Calculated properties

According to HSE06 ΔSCF on r2SCAN+rVV10 geometries, a surface Hf atom (bonded to 6 O, and to O of the adsorbate; 0.9 Å below the adsorbate-free surface's top heavy atom; one of 3 alike) beside intact adsorbed Mo(CO)6 on bare, unpassivated ($\bar{1}$11) surface of the monoclinic polymorph of HfO$_2$ (surface coverage 0.76 nm⁻²) (remark: its lab check passed, but had no case like this; its calibration, in a metal, may not carry over; less sure for a transition metal in a compound) has a Hf 4f7/2 core ionization energy (relative to the vacuum level of the surface with no adsorbate, calibrated using one experimental peak) of 21.63 eV.